Computed values

the gas-phase reaction SnH3(NEt2) → SnH2 + HNEt2
functional: ωB97M(2)//PBE0-D3(BJ)
remark: not checked against measurements
single-step barrier height in enthalpy at 298 K: 186.1 kJ/mol

SiH₂I₂ + SiH₃N(CH₃)₂ → SiHI₂N(CH₃)₂ + SiH₄ (gas-phase ligand exchange)
functional: ωB97M-V//ωB97X-D3(BJ)
remark: not checked against measurements; part of the path wasn't followed, so the barrier may be higher
enthalpy barrier at 298 K with respect to the free reactants on the singlet potential energy surface: 70.0 kJ/mol

gas-phase reaction Cd(NMe2)2 → CdH(NMe2) + MeN=CH2
functional: ωB97M(2)//PBE0-D3(BJ)
remark: not checked against measurements
single-step barrier height in enthalpy at 298 K: 175.8 kJ/mol

gas-phase reaction TaF4(NMe2) → TaHF4 + MeN=CH2
functional: PBE0-D3(BJ)
remark: not checked against measurements; the saddle lies below the separated products
single-step barrier height in enthalpy at 298 K: 191.8 kJ/mol
one-step activation entropy at 298 K and 1 bar: -5 J/(mol K)

gas-phase reaction AlCl3 + HF → AlFCl2 + HCl
functional: PBE0-D3(BJ)
remark: not checked against measurements; the saddle lies below the separated products; the reactants first form a complex; the barrier from the reactants' complex may be much higher
enthalpy of activation at 298 K (one step, relative to separated reactants): -44.9 kJ/mol
activation entropy at 298 K and 1 bar for a single step, relative to separated reactants: -134 J/(mol K)

the gas-phase reaction HfCp2Cl2 + Si(OH)2(OSiH3)2 → Hf(OSi(OH)(OSiH3)2)Cp2Cl + HCl, second reactant: a molecular model of a geminal silanol; surface modeled: silica
functional: PBE0-D3(BJ)//ωB97X-D3(BJ)
remark: not checked against measurements; the saddle lies below the separated products
enthalpy barrier at 298 K with respect to the free reactants on the singlet potential energy surface: -15.8 kJ/mol

gas-phase reaction SiPh(OMe)3 + NH3 → Si(NH2)(OMe)3 + C6H6
functional: ωB97M-V//PBE0-D3(BJ)
remark: not checked against measurements; the barrier from the reactants' complex may be much higher
enthalpy of activation at 298 K (one step, relative to separated reactants): 185.0 kJ/mol
ΔG‡ (298 K, 1 bar), one step, relative to separated reactants: 236 kJ/mol
ΔG‡ (500 K, 1 bar), one step, relative to separated reactants: 269 kJ/mol
ΔG‡ (700 K, 1 bar), one step, relative to separated reactants: 301 kJ/mol

gas-phase reaction Pt(acac)2 + HF → PtF(acac) + Hacac, acac: acetylacetonato
functional: PBE0-D3(BJ)
remark: not checked against measurements; the saddle lies below the separated products; a lower saddle may have been missed; the barrier from the reactants' complex may be much higher
enthalpy of activation at 298 K (one step, relative to separated reactants): 102.9 kJ/mol
activation entropy at 298 K and 1 bar for a single step, relative to separated reactants: -123 J/(mol K)